- amorphous In-Ga-Zn oxide (In:Ga:Zn = 1:4:1), O atom (bonded to 1 In and 2 Ga at 1.83 to 2.27 Å), defect-free, quenched sample 5: r2SCAN with semicore states (remark: such values missed their lab check; a learned potential made the glass) ¹⁷O quadrupole coupling constant (C_Q) 5.45 MHz